Simulation summary

We ran r2SCAN+U on indium chromium vanadium fluoride (InCrVF₆) (#149) (at T = 300 K) and found that its median free path of the heat carriers is 3.0 nm, its median group velocity of heat-carrying phonons is 1.8 km/s and its median τ of heat-carrying phonons is 1.6 ps.